Computed values

formula, case, method, remark, length of the breaking H-H bond at the TS [Å], "absolute value of the transition-state imaginary frequency, frozen slab [cm⁻¹]", "Q_ads^TS (Bader, net) [e]", ΔE_ZPE‡ for the forward reaction [eV]
the reaction H2* → 2 H* on Al/Co-terminated CoAl(110) precovered with 7.7 Cl per nm², 0.91 nm² cell, rev-vdW-DF2, the program warned about an electronic state, 0.97, 1090, -0.34, -0.02